Crystal; Symmetry; Functional; E_form [eV atom⁻¹]
Hf2Te; P63/mmc; r2SCAN; -0.50
BiAuPd2; No. 225; r2SCAN+rVV10; -0.20
TmAuW2O8; P2/c; r2SCAN; -2.32
CdAg2SiTe3Se; No. 8; r2SCAN; -0.27
La3BiO6; I213; r2SCAN; -3.08
CoSr2BaO5; No. 140; HSE06; -2.27
MgGe2O5; No. 2; r2SCAN+rVV10; -2.19
Y4SiTe3; No. 65; r2SCAN+rVV10; -1.49